Simulation summary

SnSSe in P63mc, sheet, 2 layers / LDA (remark: doubtful) / E_vac − E_VBM: 6.48 eV
Al3Ga2InN6 in P3m1, no. 156 / PBE / unit-cell edge length a: 3.224 Å / lattice constant c: 15.82 Å
CaSrK5P3 in I-4m2, no. 119 / PBE (remark: doubtful: the cell and its end members may not have kept one structure) / enthalpy of mixing ΔH_mix from the I4/mmm end members K5Ca2P3 and K5Sr2P3: 5.366 meV per atom
In4AuCo in R-3m, no. 166 / PBE / volume: 22.3 Å^3/atom
Al4Sr in I4/mmm, no. 139 / PBEsol / DOS within ~0.4 eV of E_F: 0.294 states/eV per atom
Sb2Se3 (antimony selenide) in Pnma, no. 62, freestanding sheet, 2 monolayers / HSE06@PBE / electron affinity: 4.04 eV; vs experiment: Sb2Se3 (Pnma): electron affinity = 4.15 eV
Sr2TiSnO6 in P4/mmm / vdW-DF-C09 (remark: doubtful) / reciprocal of the direction-averaged inverse hole effective mass: 1.121 m_0
antifluorite diiridium phosphide, B_P center, 1-in-8 replacement / PBE / energy of substitution: 1.65 eV